Computed values

According to DFT (r2SCAN), a two-dimensional structure of hafnium(IV) telluride (space group P-3m1) (5 layers thick) has a WF of 4.86 eV. According to DFT-PBE, orthorhombic dicalcium stannide (001) (9.6-Å-thick slab) has a WF of 3.09 eV. At the DFT (r2SCAN) level, the (010) surface of NbW (space group Cmmm) (11.2 Å film) shows a WF of 4.68 eV. At the DFT (r2SCAN) level, MoB-type tungsten monoboride (110) (5.6-Å-thick slab) shows a WF of 4.72 eV. At the DFT-PBE level, the (001) surface of FePtSi2 (space group P21) (9.3 Å film) (remark: doubtful) shows a WF of 4.96 eV. According to DFT-PBE, TaNbN (11-20) (space group P3m1) (7.7-Å-thick slab) has a WF of 3.62 eV. At the DFT (LDA) level, a two-dimensional structure of cupric selenide (space group P4/nmm) (4 layers thick) shows a WF of 5.73 eV. According to DFT-PBEsol, Ru$_2$HgSi (110) (space group P4/mmm) (6.2-Å-thick slab) has a WF of 4.82 eV. According to AM05, RuNiSi$_2$ (110) (space group P4/mmm) (4.1-Å-thick slab) has a WF of 4.85 eV. According to DFT (LDA), HfCoGa (10-10) (space group P-62m) (11.9-Å-thick slab) has a WF of 4.00 eV. According to HSEsol, a sheet of MnPTe3 (remark: doubtful: this k-mesh is coarse for a metal) has a WF of 4.91 eV. According to revPBE+D3(BJ), the (110) surface plane of beta-brass (CuZn) (space group Pm-3m) (10.5-Å-thick slab) has a WF of 4.49 eV. According to DFT (LDA), TiCoNi$_2$Al$_2$ (010) (space group Amm2) (8.3-Å-thick slab) has a WF of 4.52 eV. According to optB88-vdW, PtSeTe (11-20) (space group P3m1) (9.8-Å-thick slab) has a WF of 4.86 eV. In experiments on the (111) surface of Ta (Im-3m), the work function is 4 eV (bcc, single crystal, (111) face, thermionic emission). According to DFT-PBE, bcc elemental tantalum (111) (10.5-Å-thick slab) has a WF of 3.83 eV. According to vdW-DF-cx, the (010) surface of TiGeSi (space group Fdd2) (10.8 Å film) has a WF of 4.07 eV. According to DFT (LDA), a two-dimensional structure of TaWS$_4$ (space group Cm) (2 layers thick) has a WF of 6.12 eV. At the DFT (r2SCAN) level, the (100) surface of TiTaGe2Si2 (space group C2) (6.4 Å film) shows a WF of 4.28 eV. According to DFT-PBEsol, a Sn substitutional on In (Sn$_\text{In}$) in a sheet of indium(II) telluride (1 out of 18) has a WF of 4.19 eV. At the DFT (LDA) level, the (100) surface of TaNb3N4 (space group Imm2) (7.3 Å film) shows a WF of 4.42 eV. Experimentally, the (001) surface of Fe (Im-3m) has a work function of 4.68 eV (bcc, single crystal, (001) face). According to DFT-PBE, the (001) surface plane of ferrite (elemental iron) (14.2-Å-thick slab) has a WF of 3.88 eV. At the DFT (LDA) level, the (110) surface of Mo2CoNi (space group Pmmm) (4.3 Å film) shows a WF of 5.23 eV. At the DFT (r2SCAN) level, Ti$_2$CrN$_3$ (001) (space group Immm) (17.5-Å-thick slab) shows a WF of 3.29 eV. According to PBE+D3(BJ), antifluorite dimagnesium stannide (110) (space group Fm-3m) (7.1-Å-thick slab) has a WF of 4.10 eV. At the DFT-PBE level, ordered Zr$_{0.5}$Ti$_{0.5}$Ge (010) (space group Amm2) (5.8-Å-thick slab) shows a WF of 3.79 eV. At the DFT-PBEsol level, B2 rhodium aluminide (110) (space group Pm-3m) (17.0-Å-thick slab) shows a WF of 4.84 eV. According to DFT-PBEsol, L10 CoNi (110) (5.1-Å-thick slab) has a WF of 4.88 eV. According to DFT (r2SCAN), ZrTiPt$_2$Si$_2$ (100) (space group Pmn2$_1$) (5.8-Å-thick slab) has a WF of 4.48 eV. Measurements on the (111) surface of Al (Fm-3m) find a work function of 4.25 eV (single crystal, (111) face, clean surface). According to DFT (LDA), aluminium (111) (space group Fm-3m) (7.0-Å-thick slab) has a WF of 4.05 eV. According to DFT (r2SCAN), Cl substituting for Se (site 5 of 5) in a sheet of Ga6Se5S (1 in 15) (remark: doubtful) has a WF of 3.73 eV. At the BLYP level, the (110) surface of half-Heusler ScPdSb (space group F-43m) (6.7 Å film) (remark: doubtful) shows a WF of 3.70 eV. At the WC level, HfVSi$_4$ (010) (space group Amm2) (3.6-Å-thick slab) shows a WF of 4.56 eV.